Calculated properties

According to r²SCAN, a Ta5Nb2(001) slab (I4/mmm) (t_film = 11.5 Å) has a DOS within ~0.2 eV of E_F of 1.043 states/eV per atom.
At the r2SCAN+rVV10 level, WCr (P4/nmm) (remark: doubtful: it includes the strain energy of another functional's geometry) shows an E_f of 0.22 eV atom⁻¹.